## RhPtPdSn (Pmmm), neutral Pt-site vacancy (VPt), 32-atom simulation cell
r2SCAN+SOC results
DOS within ~0.4 eV of E$_F$: 0.750 states/eV per atom

## Fe$_3$Co$_4$NiB$_4$ (Amm2)
HISS results
DOS within ~0.4 eV of E$_F$: 0.173 states/eV per atom
electron spin polarization in an energy window around E$_F$: 23.55 %
largest atomic spin magnetic moment: 3.208 μ_B

## CaCu4In (F-43m), neutral In vacancy, 24-atom cell
r2SCAN+SOC results
DOS within ~0.4 eV of E$_F$: 0.397 states/eV per atom

## ZrRuCoGa (F$\bar{4}$3m)
GGA-PBEsol results
DOS within ~0.4 eV of E$_F$: 0.283 states/eV per atom

## Au$_4$Cu$_3$ (I4/mmm), neutral Au-on-Cu antisite (AuCu) (13-fold site), 35-atom simulation cell
HSE results
DOS within ~0.4 eV of E$_F$: 0.236 states/eV per atom

## In$_3$Ga$_3$N$_5$As (Cm), O substituting for N (ON) (site 4 of 5), 1/15 substitution
HSE12s results
DOS within ~0.4 eV of E$_F$: 0.039 states/eV per atom

## Cr$_8$Rh (I4/mmm)
HSE results
DOS within ~0.4 eV of E$_F$: 0.606 states/eV per atom

## PdNi$_2$Si$_4$ (R$\bar{3}$m), Al substituting for Si (AlSi) (9-fold site), 1/16 substitution
GGA-PBEsol results
DOS within ~0.4 eV of E$_F$: 0.285 states/eV per atom

## Pd$_3$Sn$_2$S$_2$ (I2$_1$3), neutral Sn self-interstitial (Sn$_{i}$), 28-atom simulation cell
GGA-PBEsol results
DOS within ~0.4 eV of E$_F$: 0.374 states/eV per atom

## Ti$_3$Te (Pm$\bar{3}$n), neutral Ti-on-Te antisite (TiTe), 32-atom simulation cell
r²SCAN results
DOS within ~0.4 eV of E$_F$: 1.321 states/eV per atom

## WPt$_2$ (Immm), Cd substituting for W (CdW), 1/9 substitution
HSE12s results
DOS within ~0.4 eV of E$_F$: 0.414 states/eV per atom

## Lu$_4$Ru$_7$Ge$_6$ (Im$\bar{3}$m), neutral Ru-site vacancy (VRu) (4-fold site), 34-atom simulation cell
r²SCAN results
DOS within ~0.4 eV of E$_F$: 0.713 states/eV per atom

## LaHfGe3 (P63/mmc), neutral Hf vacancy, 30-atom cell
GGA-PBEsol results
DOS within ~0.4 eV of E$_F$: 0.405 states/eV per atom

## T′-lanthanum copper oxide (I4/mmm), Br substituting for O (BrO) (4-fold site), Br doping level: 12.5%
GGA-PBEsol results
DOS within ~0.4 eV of E$_F$: 0.249 states/eV per atom

## TaMoN (P4/nmm), La substituting for Ta (LaTa), La doping level: 12.5%
r2SCAN+SOC results
DOS within ~0.4 eV of E$_F$: 0.261 states/eV per atom

## Hf$_2$Zn$_3$Ga (Fmmm), Al substituting for Zn (AlZn) (site 2 of 2), 1/18 substitution
r2SCAN+SOC results
DOS within ~0.4 eV of E$_F$: 0.376 states/eV per atom

## TiRh$_4$Zn$_2$Ge (P4/mmm), Pb substituting for Ge (PbGe), 1/4 substitution
SOGGA results
DOS within ~0.4 eV of E$_F$: 0.369 states/eV per atom

## copper monoxide (CuO) (P4$_2$/mmc), Pb substituting for Cu (PbCu), Pb doping level: 12.5%
HSE results
DOS within ~0.4 eV of E$_F$: 0.325 states/eV per atom

## TiMnAl2 (P4/mmm), Fe substituting for Mn, 1 in 8
GGA-PBEsol results
DOS within ~0.4 eV of E$_F$: 0.780 states/eV per atom
electron spin polarization in an energy window around E$_F$: -22.48 %
total spin moment per cell: 18.91 μ_B
largest atomic spin magnetic moment: 2.350 μ_B

## HfCoPtIn (R3m), Hg substituting for In (HgIn), 1/8 substitution
HSE12s results
DOS within ~0.4 eV of E$_F$: 0.227 states/eV per atom
total spin moment per cell: 0.032 μ_B
largest atomic spin magnetic moment: 1.957 μ_B

## La$_5$Ag$_2$Sn (I4/mcm)
GGA-PBEsol results
DOS within ~0.4 eV of E$_F$: 1.335 states/eV per atom

## ZrNiSi (Pnma), neutral Si-site vacancy (VSi), 24-atom simulation cell
GGA-PBEsol results
DOS within ~0.4 eV of E$_F$: 0.608 states/eV per atom

## Ag3In5 (Pmm2), neutral In vacancy (site 4 of 5), 32-atom cell
BEEF-vdW results
DOS within ~0.4 eV of E$_F$: 0.383 states/eV per atom

## Cs$_2$NbCl$_4$Br$_2$ (I4/mmm)
SG4 results
DOS within ~0.4 eV of E$_F$: 0.830 states/eV per atom